Computed values

Calculations on Ba4SrGaAl5 (P-6m2) with DFT-LDA yield a density of states within about 0.4 eV of the Fermi level of 0.698 states/eV per atom. Calculations on Ta10W (100) (C2/m) (5.8 Å film) with HSE (remark: doubtful: it includes the strain energy of another functional's geometry) yield a surface energy of 3.00 J/m2. With GGA-PBEsol, we obtain for V substituting for Zr in ZrTaC2 (R-3m) (1 in 8) a substitution energy of 1.68 eV. Experiment gives bulk HgS (P3121) a band gap of 2.0 eV (red form). With r2SCAN+D3(BJ), we obtain for HgS (101) (P4_2/mnm) (14.4 Å film) a calculated smallest direct gap of 2.157 eV. Calculations on a mercury dopant on a copper site in CuIn3As2Te2 (P-4m2) (1 in 4) with r2SCAN+rVV10 (remark: doubtful) yield a substitution energy of 0.49 eV. With GGA-PBEsol, we obtain for a neutral Pt vacancy in MnFePtNi (Imm2) (32-atom cell) a density of states within about 0.4 eV of the Fermi level of 1.284 states/eV per atom, a spin polarisation near the Fermi level of -1.82 %, a net spin moment of the cell of 2.036 μB and a largest spin moment on one atom of 3.035 μB. Calculations on a neutral hydrogen interstitial defect in Pd2InO4 (I4_1/a) (28-atom cell) with r2SCAN+SOC yield a density of states within about 0.4 eV of the Fermi level of 0.185 states/eV per atom. Calculations on VZn3Ga3 (R-3m) with PET-MAD-S 1.6 (machine-learned potential) yield an elastic constant C44 of 41.89 GPa, a Poisson's ratio (Hill average) of 0.266, a longitudinal speed of sound in a polycrystal of 4.815 km/s, a transverse speed of sound in a polycrystal of 2.719 km/s and an elastic Debye temperature of 360.4 K.